DFT results

Compound	Space group	Theory	Remark	E_mix (ref. CaWO₄ and MgWO₄, both I41/a) [meV per atom]
CaMgW₂O₈	I4̄	DFT (LDA)	doubtful: the cell and its end members may not have kept one structure	16.74